First-principles data

Within MS2, TiTaGe2 (Pmm2) is found to have a calculated band gap of 0.0 eV. TiTaRu2 (P4/mmm) (-1% biaxial strain in the (001) plane) was studied in PBEsol, where its V/N equals 15 Å3/atom. YAlO3 (yttrium monoaluminate) (R-3c) (+1% (0001) biaxial strain) was studied in PET-MAD-S 1.6 (machine-learned potential) (remark: without LO-TO splitting), where its highest-frequency Γ mode without LO–TO splitting equals 756 cm-1. TaPtSe4 (P2/m) was studied in rev-vdW-DF2, where its mean density of states in a window of roughly ±0.2 eV centred on E_F equals 0.549 states/eV per atom.